Simulation summary

When monoclinic AgClCoCs₂I₅ in Cm is calculated with r²SCAN, the energy of mixing from Cs2AgCoCl6 and Cs2AgCoI6 in the P-3m1 structure is 4.892 meV/atom.